Computed values

Task: estimate the ωB97X-D3(BJ) result for the gas-phase addition pathway from RuOF4 + NH3 to Ru(NH2)(OH)F4 (remark: spin-contaminated).
Answer: ZPE correction to ΔH_rxn -3.1 kJ mol⁻¹